Relaxed structures from a DFT study of an As vacancy near the interface of Al2O3 on In0.5Ga0.5As(110)

They can include metastable forms and reference structures, such as a clean host or a free molecule. Learned potentials proposed many of the starting structures, and made any amorphous part.

A periodic cell (Al60As53Ga30H4In24O90, charge -2, net moment 1 μB), relaxed in r2SCAN:
261
Lattice="11.849 0 0 0 12.4576 0 0.4713 -0.3127 30.4117" pbc="T T T"
As 1.623 4.141 0.152
As 1.592 8.27 0.187
As 7.35 8.288 0.188
As 1.622 0.012 0.311
As 7.797 4.171 0.447
Ga 3.06 6.219 0.486
Ga 9.046 1.93 0.698
Ga 8.877 6.478 0.69
Ga 8.922 10.055 0.754
Ga 2.718 10.324 0.831
As 7.698 12.309 0.821
Ga 2.747 2.125 0.895
H 8.491 12.318 2.112
In 0.209 4.159 2.399
In 6.09 4.188 2.529
In 6.046 8.224 2.493
In 0.248 8.26 2.467
In 0.166 12.392 2.524
As 4.401 6.188 2.573
As 10.422 6.226 2.57
As 4.381 10.273 2.619
As 4.426 2.145 2.651
As 10.468 2.053 2.657
As 10.419 10.291 2.664
In 5.81 12.422 2.742
As 7.651 4.107 4.633
As 1.645 4.167 4.629
As 7.659 8.244 4.588
As 1.713 8.256 4.637
As 1.7 -0.009 4.652
Ga 8.969 2.011 4.686
Ga 3.102 6.19 4.679
Ga 9.061 6.157 4.688
Ga 8.95 10.349 4.697
Ga 3.032 10.357 4.716
As 7.504 -0.021 4.759
Ga 3.049 2.131 4.758
As 10.345 1.95 6.729
In 5.992 4.084 6.694
As 4.524 6.255 6.676
In 11.937 8.192 6.714
In 6.07 8.338 6.675
As 10.345 10.301 6.718
As 4.412 10.372 6.747
As 10.427 6.054 6.761
In 0.147 12.345 6.81
In 5.831 0.129 6.869
In 0.231 3.928 6.91
As 4.154 2.223 6.951
Ga 2.382 3.679 8.711
As 1.834 0.037 8.77
As 7.559 -0.026 8.841
Ga 8.964 2.015 8.797
As 7.595 4.089 8.8
Ga 3.204 6.037 8.764
Ga 9.003 6.137 8.796
As 1.732 8.103 8.754
As 7.653 8.242 8.767
Ga 2.928 10.304 8.765
Ga 8.958 10.343 8.771
In 0.269 3.905 10.623
As 4.181 2.167 10.712
In 12.004 12.343 10.74
As 10.448 6.039 10.822
As 4.524 6.234 10.844
In 11.944 8.2 10.803
As 10.335 10.301 10.821
As 4.434 10.359 10.758
In 5.849 0.12 10.851
As 10.354 1.959 10.855
In 5.981 4.052 10.901
In 6.063 8.317 10.851
Ga 3.087 6.194 12.822
Ga 3.132 10.353 12.828
Ga 8.879 10.373 12.811
As 1.748 -0.05 12.879
As 7.505 0.004 12.942
Ga 8.961 2.014 12.908
Ga 3.137 2.056 12.934
As 1.738 4.112 12.878
Ga 9.03 6.127 12.885
As 7.647 8.216 12.934
As 1.73 8.28 12.872
As 7.602 4.098 12.983
In 11.866 -0.097 14.814
As 10.245 10.326 14.831
As 10.452 2.059 14.911
In 11.93 8.351 14.904
As 4.558 10.391 14.861
In 12.04 4.12 14.976
As 4.346 6.169 14.957
As 10.426 6.186 14.967
In 5.995 8.21 14.994
As 4.431 1.992 15.132
In 5.965 4.086 15.067
In 6.231 -0.002 15.279
Ga 2.597 6.464 16.674
Ga 3.01 10.309 16.73
As 1.58 -0.095 16.93
As 7.884 3.884 16.947
Ga 8.933 10.293 16.907
Ga 2.796 2.017 16.994
Ga 9.006 6.061 16.96
As 1.357 8.488 17.135
Ga 9.509 1.861 17.175
As 7.563 8.086 17.152
As 1.482 4.251 17.307
As 7.817 0.013 17.43
H 3.953 10.419 18.004
H 7.195 3.97 18.297
O 3.578 6.633 18.319
O 10.338 9.964 18.282
O 10.754 2.758 18.42
O 9.969 5.517 18.842
O 3.411 1.429 18.906
Al 11.299 4.366 19.011
O 10.443 0.426 19.114
O 4.981 4.051 19.133
Al 11.004 11.311 19.198
Al 2.111 0.131 19.28
Al 3.778 5.265 19.381
Al 3.87 7.833 19.569
Al 7.051 8.424 19.601
O 5.172 9.011 19.579
Al 9.749 9.082 19.72
O 8.055 9.854 19.682
O 0.807 11.154 19.741
Al 11.151 1.783 19.945
O 8.774 7.641 19.881
Al 4.028 2.664 19.99
O 6.278 11.549 20.066
O 2.787 4.059 20.239
Al 9.015 6.004 20.244
O 1.105 1.346 20.269
Al 4.865 10.599 20.323
O 3.214 11.279 20.27
O 5.944 2.285 20.416
Al 6.247 4.003 20.383
O 0.76 5.715 20.449
O 2.322 8.363 20.364
O 7.355 5.372 20.536
O 4.525 6.477 20.512
Al 1.908 10.101 20.551
O 10.95 3.587 20.702
O 11.3 8.519 20.675
Al 6.327 0.659 20.754
O 10.075 10.704 20.77
Al 8.124 11.183 20.755
Al 0.815 7.392 20.916
O 8.054 0.507 21.122
O 6.701 7.929 21.385
Al 1.676 4.604 21.497
Al 5.94 6.305 21.598
O 10.682 1.2 21.715
O 3.553 2.127 21.684
Al 1.858 1.771 21.793
O 5.454 4.482 21.918
O 9.845 5.91 21.869
Al 11.188 9.929 21.973
O 5.259 0.399 22.081
O 4.985 10.171 22.104
Al 9.02 1.394 22.239
Al 10.242 4.176 22.227
O 1.199 9.949 22.165
O 7.768 10.466 22.389
O 1.142 3.187 22.527
Al 6.464 9.238 22.539
O 8.76 3.131 22.607
O 2.632 5.419 22.737
O 0.583 7.084 22.736
O 1.425 0.486 22.968
Al 4.832 1.958 22.999
Al 10.64 7.135 23.003
Al 11.477 0.408 23.07
O 5.203 6.58 23.172
O 10.423 8.863 23.182
Al 4.767 11.591 23.238
Al 4.333 5.012 23.342
O 11.042 11.226 23.297
O 8.947 0.422 23.722
O 11.14 4.368 23.729
Al 1.975 9.65 23.726
O 2.905 8.168 23.834
O 6.464 1.954 23.894
Al 1.972 6.607 23.927
Al 7.966 11.365 23.941
Al 7.611 3.29 24.109
O 4.288 3.403 24.056
O 3.217 10.881 24.145
O 4.1 0.718 24.162
O 6.147 8.724 24.178
O 6.27 11.673 24.191
Al 0.479 2.98 24.316
O 11.196 1.538 24.391
Al 4.539 7.636 24.409
Al 2.355 0.552 24.497
O 6.945 4.748 24.649
O 10.135 6.699 24.629
Al 10.721 10.021 24.596
O 3.61 6.016 24.921
O 0.702 9.662 24.915
O 2.075 2.228 24.964
O 8.864 10.253 24.955
Al 9.513 1.262 25.243
Al 6.015 0.649 25.282
Al 11.244 5.322 25.275
O 8.834 2.908 25.351
O 0.915 6.388 25.402
Al 3.702 2.783 25.593
O 12.106 3.83 25.875
Al 6.565 8.51 25.899
O 7.732 0.461 25.972
Al 3.336 11.029 25.989
O 2.056 -0.209 26.052
O 7.537 7.011 26.07
O 4.832 8.172 26.128
Al 9.289 7.029 26.166
O 5.033 1.8 26.339
Al 6.866 5.308 26.282
O 4.95 11.466 26.305
O 10.778 10.322 26.361
Al 3.787 5.603 26.655
O 2.998 3.98 26.753
O 10.206 5.64 26.771
O 2.531 9.705 26.827
Al 0.658 9.946 26.773
Al 8.995 10.098 26.788
O 10.095 1.412 26.893
O 7.147 9.82 26.923
O 5.385 5.431 27.067
Al 8.999 3.049 27.159
Al 1.186 6.82 27.152
Al 1.328 3.664 27.291
O 9.463 8.372 27.288
O 2.906 6.961 27.434
O 7.75 4.313 27.478
Al 3.747 8.562 27.525
O 12.15 8.278 27.581
Al 7.939 0.343 27.741
Al 5.772 10.737 27.697
O 0.952 1.96 27.83
Al 1.768 0.303 27.863
O 0.745 5.277 27.958
O 0.502 11.439 27.966
O 9.088 11.463 27.982
Al 4.978 1.218 28.092
O 3.419 0.539 28.224
O 6.297 -0.119 28.302
Al 11.093 1.845 28.264
O 8.047 1.997 28.275
O 10.418 3.501 28.318
Al 10.86 5.207 28.371
O 4.753 9.583 28.477
Al 10.672 8.255 28.641
Al 10.733 11.476 28.812
Al 6.965 3.334 28.864
O 5.438 2.592 29.013
O 10.513 6.609 29.356
O 10.705 0.695 29.512
O 10.585 9.812 29.502
H 4.577 5.919 29.723

A periodic cell (Al60As53Ga30H4In24O90, charge -1), relaxed in r2SCAN:
261
Lattice="11.849 0 0 0 12.4576 0 0.4713 -0.3127 30.4117" pbc="T T T"
As 1.579 8.296 0.197
As 7.336 8.291 0.181
As 1.595 0.055 0.328
As 1.56 4.176 0.268
As 7.771 4.174 0.451
Ga 3.024 6.233 0.519
Ga 9.036 1.944 0.696
Ga 8.866 6.476 0.678
Ga 8.904 10.063 0.744
Ga 2.678 10.365 0.841
As 7.683 12.328 0.828
Ga 2.703 2.162 0.965
H 8.486 12.327 2.113
In 0.2 4.177 2.539
In 6.065 4.205 2.53
In 0.219 8.272 2.455
In 5.996 8.269 2.46
In 0.141 12.417 2.533
As 4.383 6.21 2.596
As 10.391 6.242 2.583
As 4.363 10.328 2.611
In 5.801 0.018 2.75
As 10.448 2.079 2.675
As 4.382 2.183 2.734
As 10.4 10.307 2.663
Ga 8.973 6.245 4.645
As 1.708 8.275 4.621
As 7.595 8.313 4.553
As 1.7 -0.001 4.662
As 7.542 0.037 4.734
Ga 8.99 2.087 4.715
As 7.607 4.153 4.651
Ga 3.046 6.184 4.666
Ga 3.035 10.365 4.708
Ga 8.936 10.397 4.687
Ga 3.006 2.142 4.844
As 1.592 4.182 4.823
In 11.887 8.276 6.638
In 11.935 0.018 6.737
As 10.419 2.15 6.737
As 4.471 6.199 6.685
As 10.3 6.214 6.698
In 6.074 8.302 6.686
As 4.452 10.363 6.721
As 10.34 10.39 6.708
In 5.932 0.075 6.848
In 6.021 4.065 6.776
As 4.256 2.124 6.982
In 0.197 4.287 7.17
Ga 3.257 6.58 8.734
As 7.642 -0.032 8.829
Ga 9.053 2.01 8.794
As 7.686 4.101 8.794
Ga 9.059 6.202 8.841
As 7.647 8.25 8.781
As 1.617 8.333 8.757
Ga 3.068 10.347 8.759
Ga 8.981 10.341 8.775
As 1.698 12.359 8.804
Ga 2.796 2.119 9.175
In 0.686 3.75 10.07
As 10.494 2.085 10.796
As 10.563 5.899 10.794
As 4.451 6.123 10.795
In 6.052 8.234 10.85
As 4.476 10.315 10.786
As 10.346 10.269 10.831
In 6.092 -0.078 10.937
In 11.935 -0.107 10.864
In 6.082 4.036 10.853
In 11.897 8.139 10.882
As 4.504 1.962 10.982
As 1.723 4.065 12.695
Ga 3.059 6.13 12.835
Ga 9.114 6.123 12.83
Ga 3.149 10.33 12.843
Ga 8.931 10.317 12.839
As 1.771 -0.073 12.907
Ga 9.077 2.066 12.87
As 7.664 8.171 12.919
As 1.762 8.251 12.875
As 7.685 -0.004 12.999
Ga 3.139 2.044 13.029
As 7.65 4.112 12.969
In 11.872 -0.122 14.841
As 10.292 10.27 14.85
As 4.625 10.389 14.826
As 10.498 2.059 14.91
In 0.249 4.106 14.879
As 4.383 6.146 14.926
As 10.469 6.167 14.946
In 11.988 8.319 14.937
In 6.027 8.187 14.99
In 6.015 4.073 15.058
As 4.471 1.986 15.168
In 6.285 -0.001 15.274
Ga 2.643 6.45 16.66
Ga 3.097 10.348 16.715
As 1.625 -0.094 16.913
As 7.92 3.868 16.938
Ga 8.947 10.27 16.906
Ga 2.814 2.029 17.012
Ga 9.045 6.041 16.951
As 7.585 8.064 17.141
As 1.46 8.511 17.134
Ga 9.558 1.849 17.191
As 1.497 4.256 17.246
As 7.852 0.002 17.426
H 4.068 10.513 17.961
H 7.191 3.975 18.262
O 3.608 6.603 18.311
O 10.342 9.952 18.282
O 10.805 2.768 18.416
O 9.984 5.517 18.833
O 3.41 1.42 18.907
Al 11.328 4.384 19.031
O 10.457 0.431 19.088
O 4.994 4.029 19.138
Al 10.992 11.305 19.202
Al 2.108 0.114 19.277
Al 3.797 5.246 19.384
Al 3.863 7.811 19.564
Al 7.045 8.41 19.593
O 5.163 8.992 19.561
Al 9.743 9.068 19.715
O 8.05 9.841 19.673
O 0.799 11.144 19.73
Al 11.157 1.783 19.945
O 8.766 7.628 19.867
Al 4.031 2.65 19.994
O 6.273 11.537 20.059
O 2.783 4.048 20.224
Al 9.011 5.992 20.231
O 3.204 11.25 20.246
O 1.106 1.333 20.266
Al 4.859 10.583 20.306
O 5.944 2.267 20.427
Al 6.252 3.983 20.396
O 0.735 5.681 20.417
O 2.308 8.334 20.356
O 7.356 5.354 20.527
O 4.519 6.463 20.517
Al 1.894 10.076 20.536
O 10.935 3.577 20.704
O 11.291 8.504 20.666
Al 6.319 0.64 20.763
O 10.069 10.697 20.764
Al 8.112 11.167 20.752
Al 0.798 7.365 20.901
O 8.047 0.49 21.121
O 6.695 7.917 21.376
Al 1.672 4.587 21.487
Al 5.938 6.293 21.598
O 10.674 1.184 21.705
O 3.548 2.121 21.684
Al 1.855 1.757 21.791
O 5.455 4.472 21.921
O 9.833 5.901 21.859
Al 11.182 9.918 21.969
O 5.24 0.381 22.08
O 4.977 10.155 22.09
Al 9.012 1.38 22.237
Al 10.22 4.166 22.223
O 1.191 9.936 22.155
O 7.76 10.451 22.385
O 1.134 3.175 22.518
Al 6.454 9.224 22.532
O 8.744 3.117 22.605
O 2.627 5.408 22.723
O 0.57 7.053 22.717
O 1.417 0.477 22.967
Al 4.823 1.942 23.002
Al 10.626 7.122 22.995
Al 11.468 0.396 23.066
O 5.197 6.571 23.169
O 10.419 8.851 23.177
Al 4.756 11.571 23.234
Al 4.329 5.002 23.341
O 11.035 11.214 23.292
O 8.938 0.41 23.722
O 11.126 4.362 23.717
Al 1.966 9.638 23.72
O 2.89 8.153 23.825
O 6.45 1.937 23.896
Al 1.962 6.592 23.916
Al 7.955 11.352 23.937
Al 7.594 3.276 24.111
O 4.278 3.392 24.053
O 3.214 10.861 24.142
O 4.086 0.706 24.165
O 6.136 8.715 24.172
O 6.258 11.657 24.187
Al 0.462 2.973 24.3
O 11.184 1.529 24.383
Al 4.527 7.628 24.401
Al 2.341 0.554 24.495
O 10.117 6.689 24.621
Al 10.713 10.011 24.593
O 6.925 4.733 24.652
O 3.599 6.004 24.915
O 0.693 9.652 24.911
O 2.061 2.228 24.967
O 8.857 10.242 24.951
Al 9.503 1.253 25.243
Al 5.995 0.628 25.288
Al 11.225 5.317 25.263
O 8.821 2.898 25.351
O 0.902 6.376 25.393
Al 3.695 2.776 25.591
O 12.079 3.821 25.859
Al 6.553 8.502 25.893
O 2.044 -0.215 26.046
O 7.717 0.45 25.975
Al 3.327 11.022 25.981
O 7.524 7.003 26.069
O 4.819 8.164 26.12
Al 9.276 7.023 26.162
O 5.015 1.789 26.345
Al 6.851 5.301 26.282
O 4.941 11.466 26.304
O 10.771 10.318 26.361
Al 3.777 5.598 26.65
O 2.987 3.975 26.75
O 10.202 5.64 26.77
O 2.52 9.701 26.824
Al 0.65 9.939 26.769
Al 8.984 10.094 26.784
O 10.089 1.408 26.893
O 7.135 9.813 26.918
O 5.373 5.425 27.075
Al 1.174 6.808 27.142
Al 8.985 3.04 27.158
Al 1.31 3.656 27.251
O 9.453 8.366 27.286
O 2.893 6.955 27.431
O 7.736 4.304 27.479
Al 3.735 8.555 27.515
O 12.142 8.268 27.581
Al 7.922 0.334 27.742
Al 5.761 10.729 27.694
Al 1.754 0.305 27.846
O 0.944 1.969 27.835
O 0.741 5.258 27.953
O 0.495 11.439 27.969
O 9.076 11.457 27.983
Al 4.959 1.206 28.098
O 3.4 0.52 28.234
O 6.282 -0.129 28.308
Al 11.082 1.846 28.267
O 8.035 1.989 28.279
O 10.4 3.498 28.323
Al 10.854 5.201 28.367
O 4.74 9.573 28.471
Al 10.662 8.251 28.635
Al 10.721 11.476 28.806
Al 6.946 3.324 28.858
O 5.421 2.58 29.021
O 10.502 6.603 29.357
O 10.691 0.695 29.517
O 10.571 9.809 29.503
H 4.54 5.906 29.757

A periodic cell (Al60As53Ga30H4In24O90, charge +2, net moment 1 μB), relaxed in r2SCAN:
261
Lattice="11.849 0 0 0 12.4576 0 0.4713 -0.3127 30.4117" pbc="T T T"
As 1.635 4.14 0.244
As 1.649 8.224 0.176
As 7.359 8.253 0.183
As 1.656 12.439 0.299
As 7.816 4.141 0.425
Ga 3.101 6.183 0.506
Ga 9.078 1.906 0.627
Ga 8.902 6.446 0.65
Ga 8.931 10.031 0.714
Ga 2.757 10.296 0.781
As 7.735 12.288 0.804
Ga 2.77 2.1 0.873
H 8.552 12.3 2.08
In 0.28 8.22 2.404
In 0.228 4.123 2.458
In 6.133 4.164 2.487
In 6.072 8.205 2.465
In 0.183 12.352 2.466
As 10.496 2.021 2.629
As 4.465 2.126 2.646
As 4.448 6.159 2.603
As 10.45 6.198 2.562
As 10.457 10.242 2.626
As 4.433 10.259 2.587
In 5.857 12.408 2.685
Ga 9.032 2.025 4.636
As 7.682 4.102 4.621
Ga 9.072 6.167 4.626
As 1.76 8.23 4.59
As 7.678 8.232 4.574
Ga 9.024 10.314 4.641
As 1.751 12.389 4.601
Ga 3.059 2.044 4.691
As 1.701 4.117 4.738
Ga 3.116 6.166 4.652
Ga 3.101 10.307 4.655
As 7.633 12.405 4.658
In 0.144 -0.066 6.644
In 0.131 8.256 6.614
As 4.478 2.044 6.744
As 10.388 1.992 6.742
In 6.138 4.094 6.744
As 4.508 6.156 6.698
As 10.396 6.186 6.747
In 6.114 8.265 6.663
As 4.487 10.321 6.696
As 10.386 10.328 6.702
In 6.092 -0.067 6.758
In 0.105 4.089 6.852
As 7.661 -0.066 8.837
Ga 3.365 1.596 8.839
Ga 9.038 1.982 8.812
As 7.725 4.09 8.806
Ga 9.035 6.208 8.806
Ga 3.379 6.625 8.767
As 1.671 8.318 8.753
As 7.667 8.259 8.771
Ga 3.137 10.32 8.75
Ga 9.04 10.328 8.772
As 1.687 12.334 8.781
In 11.966 4.075 10.728
As 4.489 6.145 10.841
As 4.495 10.318 10.791
As 10.375 10.326 10.835
In 6.08 -0.061 10.926
In 11.991 -0.068 10.916
As 4.47 2.036 10.933
As 10.385 2.001 10.877
In 6.123 4.083 10.86
As 10.406 6.178 10.861
In 6.097 8.25 10.864
In 11.991 8.264 10.905
As 1.758 4.084 12.818
Ga 8.936 10.344 12.85
As 1.775 -0.102 12.947
Ga 3.096 6.173 12.886
As 1.775 8.261 12.924
Ga 3.182 10.317 12.865
As 7.622 -0.011 13.017
Ga 3.098 1.995 13.038
Ga 9.006 2.041 12.997
As 7.62 4.105 13.008
Ga 9.03 6.148 12.969
As 7.65 8.214 12.953
In 11.857 -0.126 14.89
As 10.267 10.283 14.86
As 4.606 10.383 14.85
As 10.462 2.035 14.991
In 12.047 4.088 14.982
As 4.392 6.152 14.966
As 10.444 6.162 14.998
In 6.021 8.201 15.043
In 11.944 8.321 14.957
As 4.458 2.009 15.144
In 6.028 4.083 15.144
In 6.231 0.001 15.307
Ga 2.624 6.458 16.685
Ga 3.052 10.333 16.723
As 1.638 -0.079 16.907
Ga 8.904 10.257 16.925
Ga 2.801 2.054 17.021
As 7.937 3.817 16.989
Ga 9.021 6.011 17.025
As 1.416 8.508 17.132
As 7.574 8.055 17.165
As 1.5 4.273 17.267
As 7.807 -0.023 17.421
Ga 9.641 1.733 17.362
H 4.033 10.467 17.951
H 7.131 4.002 18.258
O 3.582 6.632 18.327
O 10.316 9.995 18.274
O 10.85 2.836 18.456
O 9.966 5.55 18.85
O 3.391 1.456 18.884
O 10.469 0.506 18.994
O 4.981 4.062 19.139
Al 11.344 4.46 19.116
Al 10.962 11.351 19.2
Al 2.096 0.138 19.285
Al 3.796 5.283 19.412
Al 3.848 7.843 19.582
Al 7.023 8.442 19.617
O 5.149 9.024 19.567
Al 9.726 9.101 19.714
O 8.035 9.873 19.672
O 0.775 11.187 19.712
O 8.745 7.659 19.858
Al 11.169 1.833 19.972
Al 4.017 2.68 19.989
O 6.253 11.562 20.061
O 2.76 4.083 20.216
O 3.182 11.27 20.229
O 1.101 1.359 20.268
Al 8.983 6.028 20.25
O 2.273 8.358 20.337
Al 4.841 10.609 20.328
O 5.925 2.288 20.411
Al 6.237 4.005 20.405
O 0.682 5.685 20.388
O 7.336 5.381 20.53
O 4.509 6.501 20.53
Al 1.861 10.104 20.526
O 11.268 8.541 20.65
O 10.918 3.605 20.744
Al 6.298 0.666 20.768
O 10.057 10.752 20.75
Al 8.078 11.189 20.767
Al 0.762 7.385 20.887
O 8.033 0.518 21.101
O 6.684 7.943 21.387
Al 1.648 4.607 21.491
Al 5.927 6.316 21.612
O 10.653 1.176 21.674
O 3.538 2.144 21.672
Al 1.85 1.778 21.8
O 5.434 4.494 21.92
O 9.806 5.932 21.868
Al 11.157 9.95 21.971
O 5.221 0.401 22.081
O 1.166 9.964 22.144
O 4.958 10.176 22.099
Al 8.995 1.398 22.231
Al 10.181 4.198 22.247
O 7.741 10.475 22.394
O 1.124 3.195 22.519
Al 6.436 9.246 22.549
O 8.722 3.133 22.607
O 2.61 5.437 22.71
O 0.547 7.066 22.696
O 1.402 0.493 22.96
Al 4.805 1.965 23.002
Al 10.606 7.147 23.003
Al 11.453 0.413 23.055
O 5.183 6.59 23.178
O 10.4 8.875 23.171
Al 4.737 11.593 23.241
Al 4.31 5.024 23.344
O 11.013 11.235 23.297
O 8.917 0.428 23.713
O 11.113 4.388 23.717
Al 1.942 9.659 23.71
O 2.869 8.176 23.821
O 6.431 1.954 23.895
Al 1.944 6.613 23.911
O 4.255 3.41 24.048
Al 7.935 11.375 23.954
Al 7.574 3.292 24.115
O 3.188 10.886 24.133
O 4.07 0.73 24.167
O 6.115 8.736 24.183
O 6.234 11.674 24.196
Al 0.445 2.992 24.295
O 11.161 1.555 24.36
Al 4.507 7.65 24.404
Al 2.327 0.564 24.49
O 10.103 6.712 24.626
Al 10.694 10.03 24.599
O 6.903 4.747 24.657
O 3.579 6.023 24.912
O 0.674 9.673 24.909
O 2.039 2.237 24.97
O 8.842 10.26 24.961
Al 9.489 1.27 25.23
Al 5.984 0.655 25.281
Al 11.208 5.336 25.261
O 8.804 2.911 25.351
O 0.887 6.391 25.388
Al 3.681 2.784 25.584
O 12.055 3.835 25.855
Al 6.534 8.512 25.9
O 2.037 -0.205 26.041
O 7.703 0.457 25.967
Al 3.308 11.018 25.969
O 7.504 7.013 26.075
O 4.8 8.179 26.129
Al 9.254 7.033 26.162
Al 6.831 5.312 26.288
O 4.91 11.466 26.32
O 5.005 1.802 26.351
O 10.755 10.317 26.378
Al 3.767 5.609 26.644
O 2.979 3.985 26.742
O 10.186 5.653 26.77
O 2.501 9.707 26.826
Al 0.638 9.942 26.766
Al 8.961 10.097 26.791
O 10.077 1.409 26.881
O 7.114 9.818 26.935
O 5.357 5.434 27.09
Al 1.168 6.81 27.137
Al 8.967 3.046 27.154
Al 1.303 3.664 27.225
O 9.431 8.369 27.297
O 2.883 6.958 27.44
O 7.716 4.307 27.486
Al 3.718 8.563 27.52
O 12.137 8.269 27.587
Al 7.898 0.335 27.732
Al 5.733 10.731 27.705
Al 1.744 0.326 27.805
O 0.935 1.985 27.828
O 0.737 5.256 27.953
O 0.486 11.464 27.965
O 9.058 11.464 27.99
Al 4.944 1.212 28.097
Al 11.074 1.857 28.241
O 6.262 -0.125 28.314
O 3.371 0.564 28.259
O 8.021 1.987 28.276
O 10.383 3.502 28.322
Al 10.849 5.201 28.351
O 4.709 9.581 28.503
Al 10.654 8.248 28.62
Al 6.929 3.32 28.847
Al 10.71 11.48 28.779
O 5.41 2.569 29.054
O 10.508 6.596 29.364
O 10.689 0.712 29.512
O 10.575 9.809 29.496
H 4.655 5.849 29.785
